Within DFT (PBEsol), a (0001)-oriented trigonal Pd₂TeSe₆ surface in P3̄1m, no. 162 (film 14.5 angstroms in thickness) is found to have an average nearest-neighbour interatomic distance of 2.568 Å, a film thickness (nucleus to nucleus) of 12.33 Å and a minimum distance between any two atoms of 2.522 Å.
a (100)-oriented tetragonal CaRhGa₃ surface in I4mm, no. 107 (film 12.6 angstroms in thickness) was studied in DFT (r2SCAN), where its average nearest-neighbour interatomic distance equals 2.575 Å and its minimum distance between any two atoms equals 2.346 Å.
The (110) surface of K2LiInAs2 in Cmce (4.9 Å film) was studied in hybrid DFT (HSE06), where its average nearest-neighbour interatomic distance equals 2.818 Å, its film thickness (nucleus to nucleus) equals 4.270 Å and its minimum distance between any two atoms equals 2.492 Å.
Within DFT (r2SCAN), a (101̄0)-oriented rhombohedral BaPdAg₂ surface in R3̄m, no. 166 (film 8.0 angstroms in thickness) is found to have an average nearest-neighbour interatomic distance of 2.804 Å, a film thickness (nucleus to nucleus) of 9.015 Å and a minimum distance between any two atoms of 2.670 Å.
The (110) surface of Cr3Pd2 in I4/mmm (7.8 Å film) was studied in DFT (r2SCAN), where its average nearest-neighbour interatomic distance equals 2.353 Å, its film thickness (nucleus to nucleus) equals 5.962 Å and its minimum distance between any two atoms equals 2.200 Å.
Within DFT (PBEsol), a (110)-oriented tetragonal Fe₅Sb₄ surface in I4/m, no. 87 (film 6.5 angstroms in thickness) is found to have an average nearest-neighbour interatomic distance of 2.478 Å, a film thickness (nucleus to nucleus) of 4.776 Å and a minimum distance between any two atoms of 2.341 Å.
Within DFT (r2SCAN), a (101)-oriented tetragonal Y₅CuGa₄ surface in P4/mmm, no. 123 (film 13.7 angstroms in thickness) is found to have an average nearest-neighbour interatomic distance of 2.930 Å, a film thickness (nucleus to nucleus) of 12.82 Å and a minimum distance between any two atoms of 2.659 Å.
a (101̄1)-oriented rhombohedral IrRh₂In₄ surface in R3̄m, no. 166 (film 3.8 angstroms in thickness) was studied in DFT (r2SCAN), where its average nearest-neighbour interatomic distance equals 2.585 Å, its film thickness (nucleus to nucleus) equals 3.133 Å and its minimum distance between any two atoms equals 2.530 Å.
Within hybrid DFT (HSE06), a (100)-oriented tetragonal Sr₄SbTe₂Cl surface in I4/mmm, no. 139 (film 13.0 angstroms in thickness) is found to have an average nearest-neighbour interatomic distance of 3.207 Å, a film thickness (nucleus to nucleus) of 10.21 Å and a minimum distance between any two atoms of 3.092 Å.
a (100)-oriented tetragonal Cd₂SnGeAs₄ surface in I4̄2m, no. 121 (film 14.7 angstroms in thickness) was studied in DFT (r2SCAN), where its average nearest-neighbour interatomic distance equals 2.536 Å, its film thickness (nucleus to nucleus) equals 14.90 Å and its minimum distance between any two atoms equals 2.457 Å.
a (110)-oriented cubic Mn₂IrSi surface in F4̄3m, no. 216 (film 8.1 angstroms in thickness) was studied in DFT (PBEsol) (remark: doubtful), where its average nearest-neighbour interatomic distance equals 2.442 Å, its film thickness (nucleus to nucleus) equals 6.567 Å and its minimum distance between any two atoms equals 2.387 Å.
Within DFT (r2SCAN), a (101)-oriented tetragonal Y₈InSe₄ surface in I4/m, no. 87 (film 3.8 angstroms in thickness) is found to have an average nearest-neighbour interatomic distance of 2.859 Å, a film thickness (nucleus to nucleus) of 3.125 Å and a minimum distance between any two atoms of 2.827 Å.
a (101̄0)-oriented rhombohedral Sc₄Pd₂CuIn surface in R3̄m, no. 166 (film 6.8 angstroms in thickness) was studied in DFT (r2SCAN), where its average nearest-neighbour interatomic distance equals 2.713 Å, its film thickness (nucleus to nucleus) equals 5.563 Å and its minimum distance between any two atoms equals 2.504 Å.
Within DFT (r2SCAN), a (112̄0)-oriented hexagonal Hf₄AlC₂Te surface in P6̄m2, no. 187 (film 5.0 angstroms in thickness) is found to have an average nearest-neighbour interatomic distance of 2.340 Å, a film thickness (nucleus to nucleus) of 4.793 Å and a minimum distance between any two atoms of 2.143 Å.
Within DFT (r2SCAN), a (001)-oriented cubic Co₄CuSe₈ surface in F4̄3m, no. 216 (film 14.6 angstroms in thickness) is found to have an average nearest-neighbour interatomic distance of 2.318 Å, a film thickness (nucleus to nucleus) of 12.53 Å and a minimum distance between any two atoms of 2.210 Å.
Within DFT (PBEsol), the (110) surface of Sr3Au2Sn in P4/mmm (8.0 Å film) is found to have an average nearest-neighbour interatomic distance of 3.212 Å, a film thickness (nucleus to nucleus) of 5.539 Å and a minimum distance between any two atoms of 3.064 Å.